Calculations on hexagonal PtSn (10-10) on top of rhombohedral InSe (0001) with r²SCAN+rVV10 yield a d_min (film–substrate) of 3.04 Å and an interface dipole barrier of 0.0912 eV. Calculations on the β-Al0.75In0.25GaO3–β-Ga2O3 heterointerface on a (−201) β-Al0.25In0.25Ga1.5O3 substrate with a dielectric-dependent hybrid + spin-orbit coupling (remark: this method failed a lab check: barrier for holes) yield a hole barrier from β-Al0.75In0.25GaO3 into β-Ga2O3 of 0.0347 eV. Calculations on the cubic GaN (110)/cubic InAs (110) heterointerface with r²SCAN+rVV10 with HSE06 band edges yield a hole barrier from GaN into InAs of -1.28 eV and an electron barrier from InAs into GaN of 1.43 eV. With r²SCAN+rVV10, we obtain for Pnma Ni2Si(100) on P3121 Te(10-10) (remark: this method failed a lab check: work of separation) a work of separation W_sep of 2.13 J/m^2. Calculations on the β-AlIn0.25Ga0.75O3–β-Ga2O3 heterointerface on a (−201) β-Ga2O3 substrate with a dielectric-dependent hybrid + spin-orbit coupling yield an electron barrier from β-AlIn0.25Ga0.75O3 into β-Ga2O3 of -0.657 eV, a calculated band gap E_g of β-AlIn0.25Ga0.75O3 of 5.75 eV and a calculated band gap E_g of β-Ga2O3 of 5.05 eV. Calculations on hexagonal InN (0001)A on top of cubic Ge (111), coincidence cell 2 with r²SCAN+rVV10 yield a work of separation W_sep of 2.55 J/m^2 and a d_min (film–substrate) of 1.83 Å. With r²SCAN+rVV10, we obtain for cubic Au (100) on top of cubic LaN (100) a d_min (film–substrate) of 2.18 Å and an interface dipole barrier of 2.64 eV. Calculations on trigonal SrMg2N2 (10-11) with a cubic Ir (111) overlayer, coincidence cell 3 with r²SCAN+rVV10 with HSE06 band edges (remark: this method failed a lab check: a barrier's change between two metals on one substrate) yield a φ_Bn of 1.91 eV and a φ_Bp of 1.04 eV.